HSE06 ΔSCF on r²SCAN+rVV10 geometries predicts that a surface Ga atom (bonded to 3 O, and to 2 F of the adsorbate; 0.1 Å above the adsorbate-free surface's top heavy atom) beside reacted MoF6 (split into F4Mo (on Ga and O) and 2 × F (on Ga)) on adsorbate-free β-Ga₂O₃(010) (at a coverage of 0.73/nm²) (remark: its lab check passed, but had no case like this; the surface is metastable, as it has a lower form; other products may be lower) has a Ga 2p3/2 BE shift from the substrate signal of 1.04 eV.